We ran r2SCAN on PbPtZr6 (space group Pm-3) and found that its phonon-limited resistivity at 300 K along the best direction in r2SCAN is 80.61 μΩ cm, its ratio of the highest to the lowest resistivity by direction in r2SCAN is 1.00, its phonon-limited resistivity at 77 K by Ziman's formula in r2SCAN is 14.41 μΩ cm, its rise of the phonon-limited resistivity with temperature at 300 K in r2SCAN is 0.353 % per K, its Drude lifetime of the electrons at 300 K in r2SCAN is 6.1 fs and its plasma energy in r2SCAN is 3.16 eV. When Bi2Mg3 (space group P42/nmc) is calculated with HSE06, the computed least direct gap is 0.58 eV. We ran r2SCAN+U on CuFeO6Tm2 (space group P21/c) and found that its bulk modulus is 175 GPa. When AlO2Pd (space group R-3m) is calculated with r2SCAN, the shear modulus is 103 GPa and the Young's modulus is 265 GPa. We ran r2SCAN+U on B2CrGaO6 (space group R-3) and found that its net moment is 0.30 μB/atom. When TlYTe4 (space group P4/nmm) is calculated with r2SCAN+rVV10, the computed band gap is 0.00 eV. When HfNO3Ta (101) (space group P21) is calculated with r2SCAN, the surface energy is 1.71 J/m2. We ran r2SCAN+rVV10 on In3Sn (space group Pm-3m) and found that its net moment is 0.00 μB/atom. We ran r2SCAN on Ni2Be2P (space group P-3m1) and found that its energy of formation is -0.26 eV/atom. We ran PBEsol on Zn2HfSnN4 (space group Pc) and found that its computed least direct gap is 1.87 eV. We ran PBEsol on As3Sc4Te (0001) (space group R-3m) and found that its surface energy is 1.11 J/m2. We ran r2SCAN on O6PbSi2 (space group P42/mnm) and found that its electronic permittivity by r2SCAN is 4.26. We ran r2SCAN+U on CaMnO3 (012) (space group Pnma) and found that its surface energy is 1.62 J/m2. We ran Boltzmann equation in r2SCAN on Al2CoCu3O6 (space group C2/m) (temperature: 300) and found that its mean lattice thermal conductivity at 300 K by the Boltzmann equation in r2SCAN is 63.84 W/(m K), its lattice thermal conductivity in r2SCAN at 300 K in the worst direction is 48.5 W/(m K), its ratio of the best direction's lattice thermal conductivity to the worst's at 300 K by the Boltzmann equation in r2SCAN is 1.91, its mean width of the phonons, as a share of their frequency, at 300 K by the Boltzmann equation in r2SCAN is 1.51 % and its share of the lattice thermal conductivity that is tunnelling between modes at 300 K by the Boltzmann equation in r2SCAN is 0.48 %. We ran r2SCAN on Si19As6H6F4 (space group P3) and found that its energy of formation is -0.48 eV/atom. We ran r2SCAN on B2BeS4 (space group Pc) and found that its energy of formation is -0.66 eV/atom.